A neutral silicon-on-carbon antisite defect in Ti4GaSiC2 [P-6m2] (32-site supercell) was studied in LDA, where its density of electronic states g(E) within roughly 0.4 eV on either side of the Fermi level equals 0.407 states/eV per atom.
A (0001) film of Mn2Ga2Sn (about 15 Å thick (on the ordered crystal's own axes), with Pb for the outermost Ga) was studied in GGA-PBEsol, where its average nearest-neighbor distance ⟨d_NN⟩ equals 2.554 Å, its thickness d from the bottommost to the topmost atom equals 14.60 Å and its substituent–host NN distance in the slab equals 2.926 Å.
BaMnZnF6 [P312] was studied in TASK, where its largest atomic spin magnetic moment equals 4.698 μ_B.
V5Si [Cmmm] was studied in r²SCAN+D3(BJ), where its mean atomic volume equals 12.8 Å^3/atom.
a (010)-oriented CoNi2Te2 surface [Ibam] (film 5.2 angstroms in thickness) was studied in r²SCAN+rVV10, where its work function φ equals 4.49 eV.
Within PET-MAD-S 1.6 (machine-learned potential), SrRhGa [P4/nmm] is found to have a mean atomic volume of 24.0 Å^3/atom.
Within SevenNet-0 (machine-learned potential), Sr3PdP4 [Immm] (remark: without LO-TO splitting) is found to have a maximum zone-center phonon frequency (no LO-TO splitting) of 387 cm⁻¹.
a (11-20)-oriented RbIrPoO6 surface [P312] (film 5.5 angstroms in thickness) was studied in HSE (remark: doubtful: the cell may not be fully relaxed), where its calculated band gap equals 1.50 eV.
Sr2AlBiO6 [I4/m] was studied in r²SCAN+rVV10, where its heat of formation equals -2.56 eV/atom.
The (110) surface of Ta3Ni2 [I4/mmm] (8.9 Å film) was studied in r²SCAN+rVV10, where its E_surf equals 2.90 J/m2.
Within r²SCAN, a selenium-for-boron substitution (site 3 of 3) in hP12-tungsten diboride [P6_3/mmc] (sublattice concentration 1/32) is found to have a substitution energy E_sub of 4.86 eV.
Within PET-OMat-S (machine-learned potential), a (101)-oriented MoCo3Al2 surface [P4/mmm] (film 7.9 angstroms in thickness) is found to have an E_surf of 2.60 J/m2.
Within LDA, In3Ga4AsSb6 [P1] (remark: doubtful: the k-points may have missed a band edge, or a crossing of bands) is found to have a calculated E_LUMO − E_HOMO of 0.090 eV.
Within SevenNet-l3i5 (machine-learned potential), Ag5F3Br2 [C2/m] (remark: doubtful: it relaxed to a cell whose proportions differ from the given one's by over 8%) is found to have a heat of formation of -0.78 eV/atom.
Within HSE, the (110) surface of Mg2STe [I-42d] (4.3 Å film) is found to have a calculated minimum direct energy gap of 4.118 eV.
A neutral selenium-site vacancy (site 2 of 2) in Nb2WSe2Te4 [P3m1] (36-site supercell) was studied in r²SCAN+rVV10, where its average outward displacement of the defect's nearest neighbors equals -0.006 Å and its displacement d_max of the most displaced host atom equals 0.114 Å.
The (010) surface of BaMnF4 (barium manganese tetrafluoride) [Cmc2_1] (film 15.1 angstroms in thickness) was studied in r²SCAN+rVV10 (remark: not the ground state), where its calculated band gap equals 2.58 eV.
A neutral aluminum-site vacancy in SrCa2Al [P4/mmm] (32-atom supercell, referenced to the pure elements) was studied in GGA-PBEsol, where its defect formation energy equals 0.64 eV.
Within HSE, Ca2Mg4Zn [R-3m] is found to have a density of electronic states g(E) within roughly 0.2 eV on either side of the Fermi level of 0.439 states/eV per atom.
Within r²SCAN, Mg2YPd4Zn [R-3m] is found to have an a of 4.521 Å and a c-axis length of 22.89 Å.
a (110)-oriented V3PdCu surface [I4mm] (film 4.2 angstroms in thickness) was studied in r²SCAN, where its density of electronic states g(E) within roughly 0.2 eV on either side of the Fermi level equals 0.998 states/eV per atom.
a (11-20)-oriented CdHg4Se2Te3 surface [R3m] (film 9.0 angstroms in thickness) was studied in TASK (remark: doubtful: the cells may differ in a second way, such as a distortion that only some of them made, so their differences needn't come from the stated change), where its calculated minimum direct energy gap equals 1.389 eV.
Within r²SCAN, Pb2CN2BrCl [Cm] is found to have a mean atomic volume of 22.6 Å^3/atom.
A neutral Se-on-W antisite (next to 5 S and 1 Se) in TaW3S7Se [Pm] (24-atom cell) was studied in r²SCAN+D3(BJ), where its average outward displacement of the defect's nearest neighbors equals 0.089 Å and its displacement d_max of the most displaced host atom equals 0.155 Å.
Within WC, neutral interstitial lithium in Na2Li2ZrO4 [C2/m] (27-site supercell) is found to have a total spin magnetic moment of the cell of 0.927 μ_B and a largest atomic spin magnetic moment of 0.040 μ_B.
Within r²SCAN, Mg8S6TeSe [I-42m] is found to have a strong optical absorption onset E_onset at 10 μm⁻¹ of 4.617 eV, a reflectance (589 nm) of 13.39 %, a 589 nm refractive index of 2.154, a k at 589 nm of 0.000, a 193 nm refractive index of 2.478 and a k at 193 nm of 1.624.
A neutral selenium-on-bismuth antisite defect in Po2Bi2Se [R-3m] (35-site supercell) was studied in r²SCAN+D3(BJ), where its average outward displacement of the defect's nearest neighbors equals 0.084 Å and its displacement d_max of the most displaced host atom equals 0.134 Å.
B19 MoRh [Pmma] was studied in GGA-PBEsol, where its a equals 4.381 Å, its lattice parameter b equals 2.721 Å, its c-axis length equals 4.780 Å, its density ρ equals 11.59 g/cc, its average nearest-neighbor distance ⟨d_NN⟩ equals 2.683 Å and its smallest interatomic separation equals 2.683 Å.
Ir2PtNiSi4 [Amm2] was studied in N12, where its mean atomic volume equals 13.1 Å^3/atom.
A neutral As vacancy (site 2 of 3) in GaAlAsSb [P1] (36-atom cell, from the pure elements) was studied in r²SCAN+SOC (remark: doubtful: it includes the strain energy of another functional's geometry), where its defect formation energy equals 4.03 eV.
Within HSE, SrCa2Zn2Si2 [R-3m] is found to have a calculated band gap of 0.00 eV.
The (010) surface of ZrNb2C3 [Immm] (4.5 Å film) was studied in GGA-PBEsol, where its E_surf equals 1.86 J/m2.